PET-MAD-S 1.6 (machine-learned potential) predicts that the (11-20) facet of Au1 In4 Sb1 [R-3m, rhombohedral] (9.2-Å-thick slab) has an E_surf of 0.51 J/m².

r2SCAN+D3(BJ) predicts that the (101) facet of As1 Ba1 H1 Mg1 [P4/nmm, tetragonal] (11.9-Å-thick slab) (remark: doubtful: it includes the strain energy of another functional's geometry) has an E_surf of 0.85 J/m².

r2SCAN+D3(BJ)+SOC predicts that Au1 Si1 Y1 [P31m, trigonal] has a density of states N(E) averaged over approximately E_F ± 0.4 eV of 0.188 states/eV per atom.

DFT (PBEsol) predicts that the (001) surface of TiCu4 [Pnma] (12.8 Å film) has a density of states N(E) averaged over approximately E_F ± 0.2 eV of 0.587 states/eV per atom.

DFT (PBEsol) gives Ba1 Se3 Si1 [C2/m, monoclinic] an isotropic shear modulus μ (Hill approximation) of 11.21 GPa, a Hill Young's modulus E_H of 29.84 GPa, a ν_H of 0.331, a polycrystalline longitudinal elastic wave velocity v_l of 3.031 km s⁻¹ and a transverse sound velocity v_t of the polycrystalline aggregate of 1.524 km s⁻¹.

DFT (PBEsol) predicts that a neutral Se vacancy defect (Vac_{Se}) (next to 1 Ca, 3 Sc and 2 Y) in Ca1 Sc2 Se4 Y1 [P2/m, monoclinic] (32-atom supercell, referenced to the pure elements) has a formation energy of 3.92 eV.

HSE06 hybrid DFT gives a (100) film of Fe4Pd4Ni5 (about 9 Å thick (on the ordered crystal's own axes), with Pt for the outermost Fe) (remark: doubtful: the cells may be in different spin or electronic states, so their differences needn't come from the stated change) a density of states N(E) averaged over approximately E_F ± 0.2 eV of 0.262 states/eV per atom and a spin polarization near the Fermi level of -28.84 %.

DFT-LDA predicts that the (100) facet of O3 Pd1 Ra2 [Immm, orthorhombic] (7.9-Å-thick slab) has a workfunction of 2.25 eV.

DFT-LDA gives neutral antisite Se on the Br sublattice (Se_{Br}) in a sheet of Br2 Pt1 Se2 (20-atom supercell, referenced to the pure elements) (remark: doubtful: it includes the strain energy of another functional's geometry) a formation energy of 1.75 eV.

HSEsol gives the neutral O interstitial (O_{i}) in Bi3 Ga1 Hf2 [P-4m2, tetragonal] (24-atom simulation cell) a density of states N(E) averaged over approximately E_F ± 0.4 eV of 0.361 states/eV per atom.

PBEsol+D3 predicts that In2 S5 Zn2 [R3m, rhombohedral] has a theoretical smallest direct gap of 0.192 eV. As measured, In2 S5 Zn2 (R3m) has a band gap of 2.65 eV (IIIa, 77 K, direct, E perpendicular to c, reflection).

DFT (PBEsol) gives the (010) surface of La2AgSi [P21/m] (6.6 Å film) a density of states N(E) averaged over approximately E_F ± 0.2 eV of 1.096 states/eV per atom.

EAM (force field) predicts that Mo2 Ta3 W3 [Immm, orthorhombic] (remark: without LO-TO splitting) has a highest-frequency Γ mode without LO–TO splitting of 236 cm-1.

optB88-vdW predicts that a (100)-oriented film of Au1 Ga1 Ni2 (film thickness ~9 Å, plane indexed on the ordered lattice, Co replacing the outermost Ni atoms) has a magnetic moment of 0.24 Bohr magnetons per atom.

rev-vdW-DF2 predicts that a Sn dopant on a Bi site (Sn_{Bi}) in Bi1 Pt2 Se3 [R-3m, rhombohedral] (substitution level 1/4) has a density of states N(E) averaged over approximately E_F ± 0.4 eV of 0.421 states/eV per atom.

r2SCAN meta-GGA predicts that a Mn dopant on a Cr site (Mn_{Cr}) in C2 Cr1 Sc2 [C2/m, monoclinic] (substitution level 1/6) has an a-axis lattice constant of 10.24 Å, a lattice parameter b of 4.694 Å, a cell length c of 6.225 Å, a mean dopant-site bond length (CN = 3) of 1.855 Å and a relative change in volume per atom of -0.339 %.

r2SCAN meta-GGA predicts that the (001) facet of Cu1 Te8 V4 [F-43m, cubic] (16.1-Å-thick slab) has a ⟨d_NN⟩ of 2.615 Å, a slab thickness between the outermost nuclei of 14.04 Å and a shortest interatomic distance of 2.563 Å.

HSE06 hybrid DFT predicts that the (100) facet of In1 N1 Sr1 [P4/nmm, tetragonal] (5.8-Å-thick slab) has a theoretical smallest direct gap of 0.843 eV.

HISS+SOC gives the (100) facet of O4 Sn1 Zr1 [I-4m2, tetragonal] (5.9-Å-thick slab) an ionisation energy of 8.03 eV.

rev-vdW-DF2 gives neutral interstitial Na (Na_{i}) in O3-type NaTiS2 (28-atom supercell, referenced to the pure elements) (remark: doubtful: it includes the strain energy of another functional's geometry) a formation energy of 2.05 eV.

DFT (PBEsol) gives Ge1 Hf1 O8 Sn2 [Immm, orthorhombic] a theoretical maximum bandgap in the neighbourhood of the Fermi energy of 1.432 eV and a theoretical E_gap (HOMO-LUMO) of 1.432 eV.

r2SCAN+D3(BJ) gives a Bi dopant on a S site (Bi_{S}) (next to 6 Mg) in Cd1 Mg6 S8 Zn1 [P4/mmm, tetragonal] (substitution level 1/16) a substitution energy of 5.30 eV.

r2SCAN+SOC predicts that a neutral C vacancy defect (Vac_{C}) (site 2 of 2) in C6 Nb5 Ti1 [C2/m, monoclinic] (36-atom simulation cell) has a density of states N(E) averaged over approximately E_F ± 0.4 eV of 0.329 states/eV per atom.

r2SCAN meta-GGA gives a Bi dopant on a Sn site (Bi_{Sn}) in Mg2 O4 Sn1 Zn1 [Pm, monoclinic] (substitution level 1/4) a substitution energy of 1.55 eV.

DFT (PBEsol) predicts that Mg2 Ni2 Sc3 [Cmmm, orthorhombic] has an a-axis lattice constant of 3.661 Å, a lattice parameter b of 21.56 Å, a cell length c of 3.373 Å, a density of 3.753 g/cc, a ⟨d_NN⟩ of 2.646 Å and a shortest interatomic distance of 2.351 Å.

DFT (PBEsol) gives Cd2 S1 Te5 Zn4 [Cm, monoclinic] a theoretical bandgap energy of 0.76 eV.

MACE-MPA-0 (machine-learned potential) gives Gd substituting for Hf in HfSi2 [C2/c] (1 in 10) a substitution energy of 0.61 eV.

HSE06 hybrid DFT gives the (100) surface of ScAsTe [P4/nmm] (3.9 Å film) an electron affinity of 4.77 eV.

r2SCAN meta-GGA gives a neutral Fe vacancy (site 2 of 2) in LiFeO3 [P1] (30-atom cell) (remark: not the ground state) an average outward displacement of the defect's nearest neighbors of 0.201 Å and a greatest distance moved by any host atom of 0.305 Å.

r2SCAN meta-GGA gives neutral antisite Al on the Ti sublattice (Al_{Ti}) in Al1 Mo1 Ti2 [P4/mmm, tetragonal] (32-atom simulation cell) a density of states N(E) averaged over approximately E_F ± 0.4 eV of 0.672 states/eV per atom.

WC predicts that B4 C4 Li1 Na3 [P-6m2, hexagonal] (remark: doubtful: it includes the strain energy of another functional's geometry) has a mixing energy relative to NaBC and LiBC in the P-6m2 structure of 19.36 meV/atom.

r2SCAN meta-GGA predicts that neutral antisite Ni on the Sc sublattice (Ni_{Sc}) (next to 12 Ni and 4 Sc) in In1 Ni8 Sc3 [R3m, rhombohedral] (36-atom simulation cell) (remark: doubtful: the average over energy may be far from the value at the Fermi level itself, and can even change the other way) has a density of states N(E) averaged over approximately E_F ± 0.4 eV of 0.809 states/eV per atom.